formula; symmetry; system; method; remark; result
amorphous Ga-Zn-O with Ga:Zn = 5:1; -; "O atom (bonded to 2 Ga and 1 Zn; 1.60 Å from the defect) at interstitial H (charge +1; as a hydroxyl; nearest metals Ga at 2.4 Å, Ga at 2.5 Å, Ga at 2.5 Å, Zn at 3.0 Å and Ga at 3.1 Å)"; r2SCAN; "such values missed their lab check; a learned potential made the glass"; "quadrupole coupling C_Q of ¹⁷O 2.54 MHz; field-gradient asymmetry η 0.61"
zinc-blende GaAs; F-43m; Sn on As's site, net spin 1 μB at charge 0 and 0 μB at charge -1; DD-r²SCAN; "from an extrapolated curve; such barriers missed their lab check, and real ones can be far lower"; "Marcus capture barrier (electron capture at charge 0) 2.19 eV; classical capture barrier from the configuration-coordinate curves (hole capture at charge -1) 0.12 eV; Marcus capture barrier (hole capture at charge -1) 0.05 eV"